ωB97X-D3(BJ) run on gaseous IrCl2(OH)⁺, doublet, cation of: dichloro(hydroxo)iridium finished: vibrational zero-point energy = 0.460 eV, ω_min (harmonic) = 82 cm^-1, highest ν_harm = 3655 cm^-1
r2SCAN+rVV10 run on freestanding (111)-oriented ZrO₂ thin film 5 cation layers thick, cut from the ferroelectric orthorhombic Pca2_1 phase, polar axis c, in-plane lattice relaxed, with areas as cut, with 1 × (OH⁻ added on the positive face and H⁺ added on the negative face) per 46 Å² cell (remark: not checked against measurements; sensitive to the arrangement of H; the k-mesh can miss a band edge) finished: ionization energy (IE) of the surface toward which the polarization points = 6.40 eV, ionization energy of the negative polar surface = 6.43 eV, electron affinity (positive polarization face) = 2.15 eV, EA (negative polar face) = 2.19 eV, theoretical band gap (counting any surface states) = 4.2 eV